Simulation summary

Formula & Space group & System & Theory & Remark & Electron effective mass [electron masses] & measured \\
\hline
C4H8N2O2Se & P-1, No. 2 & at 4.5 GPa & HSE06+D3 & - & 2.73 & - \\
C2H5F6N2Bi & P21/c, No. 14 & - & rVV10 & - & 2.13 & - \\
SrAu2SiS4 & I222, No. 23 & - & DFT-PBEsol & - & 0.29 & - \\
C18H10Cl2O2Se2 & P-1, No. 2 & - & r²SCAN+D3(BJ)-ATM & doubtful & 5.69 & - \\
2H-tungsten(IV) selenide & P63/mmc, No. 194 & +2.25% shear strain between [1-100] and [11-20] & DFT-PBEsol & doubtful & 0.50 & - \\
BaSnHf2O6 & Fm-3m & - & DFT (LDA) & - & 0.35 & - \\
Hf3ZrO8 & I-42m & - & DFT-r2SCAN & - & 0.91 & - \\
scandium thiophosphate (ScPS4) & P-1, No. 2 & -2.25% biaxial strain in the (001) plane & GLLB-SC & - & 0.97 & - \\
B6P5Sb & Cm, No. 8 & - & mTASK & doubtful & 0.30 & - \\
InGaS3 & Cmc21 & +2.4% biaxial strain in the (010) plane, other dimensions held & r²SCAN+D3(BJ) & - & 0.23 & - \\
Na2CN2 & C2/m & +1% biaxial strain in the (001) plane & DFT-HSE06 & - & 0.66 & - \\
barium manganese trioxide (BaMnO3) & P-3m1, No. 164 & - & DFT-HSE06 & not the ground state; doubtful & 1.52 & - \\
barium zinc oxide (BaZnO2) & P3121, No. 152 & +2% uniaxial strain along [0001], other dimensions held & WC & - & 0.35 & - \\
Al8PAs3Sb4 & C2, No. 5 & -0.75% uniaxial strain along [010] & DFT-PBEsol & doubtful & 0.32 & - \\
Ca2LuSbO6 & C2/m, No. 12 & - & DFT-r2SCAN & - & 0.42 & - \\
LiZrPtGa & F-43m, No. 216 & - & TASK & - & 2.25 & - \\
barium metaniobate (BaNb2O6) & Pmma, No. 51 & +2.4% biaxial strain in the (001) plane, other dimensions held & DFT-r2SCAN & doubtful: the result may have an error that comes from the set-up or the analysis & 0.68 & - \\
magnesium metastannate (MgSnO3) & P4mm, No. 99 & on the lattice of MgTiO3 & DFT (LDA) & - & 0.26 & - \\
MgHgZnCdS4 & Cm, No. 8 & - & PBEsol+D3(BJ) & - & 0.13 & - \\
caesium hexafluoromanganate(IV) (Cs2MnF6) & P-3m1, No. 164 & +2% biaxial strain in the (0001) plane & DFT (LDA) & doubtful & 7.39 & - \\
La4SeS3O4 & Cm & - & PBEsol+D3 & - & 0.51 & - \\
digallium pentatelluride (Ga2Te5) & I4/m, No. 87 & +2.25% shear strain between [001] and [100] & DFT-r2SCAN & doubtful & 0.21 & - \\
SBr3 & Cm, No. 8 & - & GLLB-SC & doubtful & 2.32 & - \\
indium(II) selenide (InSe) & - & isolated sheet & DFT-PBEsol & - & 0.17 & - \\
Ge6SnSi3C6 & Pm, No. 6 & +1% biaxial strain in the (001) plane & rSCAN & - & 0.30 & - \\
C2H6Cl5SeTa & Cmc21, No. 36 & - & rVV10 & doubtful & 4.30 & - \\
Pb2Cd2SSe3 & P3m1 & - & DFT-PBEsol & - & 0.35 & - \\
C28H12F4N4O2S2 & P-1, No. 2 & at 2 GPa & r²SCAN+D4 & doubtful & 1.42 & - \\
auric chloride (AuCl3) & P21/c, No. 14 & +1% biaxial strain in the (001) plane & rev-vdW-DF2 & - & 1.77 & - \\
36H-carborundum & - & +3% uniaxial strain along [0001] & DFT-r2SCAN & - & 0.55 & unstrained SiC (phase not stated): electron mass = 0.6 m_e \\
SnGeS2Se2 & Cm, No. 8 & - & r²SCAN+D3(BJ) & doubtful & 0.39 & - \\
BaNa2GeSSe3 & P1, No. 1 & - & BEEF-vdW & - & 0.50 & - \\